Computed values

* AlTaO4 [P2/c]: GGA-PBEsol E_form -3.03 eV per atom
* SrCl2 [I41/amd]: GGA-PBE (remark: doubtful: it includes the strain energy of another functional's geometry) E_form -2.51 eV per atom; vs experimental value: SrCl2 (Fm-3m): formation enthalpy -828.4 kJ/mol (298 K)